Calculated properties

Q: What does PBE give for Sn$_2$Au$_2$CuAg (Immm) ((010) plane strained biaxially by +2%) (remark: doubtful)?
A: The energy relative to the unstrained cell is 3.506 meV/atom.

Q: What does RPBE give for an isolated sheet of CdMgCl4 (cadmium magnesium chloride) (+1.6% biaxial strain in its plane)?
A: The energy relative to the unstrained cell is 2.661 meV/atom and the mean in-plane stress, positive in tension is 0.590 N/m.